First-principles data

According to MS-B86bl, a neutral calcium vacancy (V_Ca) in double perovskite InOsCa2O6 (40-atom simulation cell) (remark: not the ground state) has a M_tot per cell of 10 μB and a maximum local spin moment of 1.810 μB.
At the DFT (LDA) level, a (100)-oriented Ni2Pd5 surface (No. 139) (4.0 Å thin film) (remark: doubtful: it includes the strain energy of another functional's geometry) shows an E_surf of 2.47 J m⁻².
At the DFT-PBEsol level, Ag3RbBr6 (No. 1) shows a lattice constant a of 7.126 Å, a b-axis length of 7.134 Å and a lattice parameter c of 7.228 Å.
According to DFT-HSE06, MoTa2HfC3 (No. 160) has a D(E) averaged from about 0.4 eV below to about 0.4 eV above EF of 0.170 states/eV per atom.
At the vdW-DF-cx level, In7MgSr2 (No. 115) shows a D(E) averaged from about 0.4 eV below to about 0.4 eV above EF of 0.301 states/eV per atom.
According to DFT-r2SCAN, a (001)-oriented Sn4Ni2Pd surface (No. 12) (5.1 Å thin film) has an average nearest-neighbor distance of 2.558 Å, a geometric slab thickness excluding atomic radii of 3.280 Å and a smallest interatomic separation of 2.524 Å.
According to DFT-r2SCAN, SnCd4Se5 (No. 139) has an atomic volume of 23.8 Å³/atom.
At the DFT-r2SCAN level, Ga2Au5Ge2 (No. 12) shows a smallest interatomic separation of 2.538 Å.